First-principles data

[LAK on r2SCAN geometries] amorphous-phase In2O3, In atom (bonded to 5 O and 1 H; to 6 O without the defect; 2.08 Å from the defect) at an O vacancy holding one H (charge +1; as H on metal; the missing O was bonded to 4 In; nearest metals In at 2.1 Å, In at 2.1 Å, In at 2.4 Å, In at 2.5 Å and In at 3.5 Å) (remark: such values missed their lab check, which had only other elements; a learned potential made the glass; the sign means little, as η is near 1): quadrupole coupling C_Q of ¹¹⁵In = -154 MHz
[HSE06] H interstitial near SiO2/Si(001) with 1.5% biaxial tension, 1.2 Å into the amorphous SiO2 from interface 1, bonded to 1 Si at charge +1, bonded to 1 H at charge -1 (remark: one site in one model; one charge is only metastable; includes a wider rearrangement of the stack; its rebonding leaves an atom further out short of a bond; the defect moves or rebonds away from this site; not converged with the cell's size; its depth differs with its charge; this method missed its lab check): transition level above valence band of Si (+1/-1) = 1.00 eV, transition level below conduction band of Si (+1/-1) = -0.12 eV, transition level above valence band of amorphous SiO2 (+1/-1) = 4.59 eV, transition level below conduction band of amorphous SiO2 (+1/-1) = 2.88 eV
[rev-vdW-DF2//r2SCAN+rVV10] (100) surface of β-ZrF4 with one ZrF4 unit added, reaction Zr* + 4 F* + 3 SiH4(g) → ZrH3F(g) + 3 SiH3F(g) at the added Zr atom (originally bonded to 6 F), 1.54 nm² cell (remark: r2SCAN+rVV10 missed its lab check on which materials etch): overall reaction energy per atom removed = 5.04 eV
[PBEsol ΔSCF on r2SCAN geometries] ordered Hf0.5Zr0.5O2 (space group Pc, no. 7), Al–Ti defect pair (Al_Zr–Ti_Hf), polar orthorhombic phase, Hf and Zr in alternate (001) planes, charge -1, atom: O with 1 Ti at 1.89 Å, 1 Zr at 2.06 Å and 1 Hf at 2.17 Å, 1.9 Å from the defect (remark: such values missed their lab check): core-level O 1s binding-energy shift (relative to the same site in the perfect crystal) = -0.70 eV, core-level O 1s binding-energy shift (relative to the mean over O's sites in the perfect crystal) = -0.48 eV